DFT results

Within r2SCAN-D4//PBE0-D3(BJ), the gas-phase reaction BiH2(OtBu) → BiH + tBuOH (remark: not checked against measurements; spin-orbit coupling is treated only roughly) is found to have a ΔH_rxn at 298 K of -2.6 kJ/mol.

Within CCSD(T)//ωB97X-D3(BJ), the gas-phase insertion TaBr5 + SiH2 → Ta(SiH2Br)Br4 (remark: the same calculation in ωB97M-V missed its lab check on transition metals' reaction enthalpies; the bond is only partly broken in the product) is found to have a ΔrH(298 K) of -212.2 kJ/mol.